Computed values

- amorphous InGaZnO4, In atom (neighbours O at 2.07, 2.16, 2.18, 2.20 and 2.52 Å; H at 1.86 Å; nearest metal Ga at 3.01 Å; 1.86 Å from the defect) at an O vacancy holding one H (charge -1; as H on metal; the missing O was bonded to 3 In; nearest metals In at 1.9 Å, In at 2.0 Å, In at 2.2 Å, Zn at 3.0 Å and In at 3.1 Å): HSE06 ΔSCF on r2SCAN geometries (remark: not checked against measurements; a learned potential made the glass; it may ionize in a larger cell; metals trap two of the electrons, and in HSE06 such forms are almost never as stable as charge +1; without the cell's charged background, about 0.2 eV higher per unit of positive charge) core-level In 3d binding-energy shift (relative to its element's mean in the defect-free film) -0.09 eV